DFT results

RPBE predicts that a single ruthenium adatom on the (0001) surface of cobalt with quarter-monolayer iodine coverage (remark: the added element's arrangement is assumed) has a shortest distance to an Co atom at the transition state of the lowest-barrier hop of 2.41 angstrom, a zTS − z_top(clean) for the lowest-barrier hop of -0.32 angstrom, an atoms-in-molecules (AIM) charge at the saddle point of the minimum-barrier hop of 0.07 e and a magnitude of the adatom's Hirshfeld spin moment at the transition state of the lowest-barrier hop of 2.02 Bohr magnetons.